{"formula": "gas-phase dissociative electron attachment e⁻ + Ti(vinyl)(NMe2)3 → Ti(vinyl)(NMe2)2 + NMe2⁻", "xc": "ωB97M-V//ωB97X-D3(BJ)", "remark": "not checked against measurements", "minimum energy thermochemically required for the reaction at 0 K [eV]": 2.83}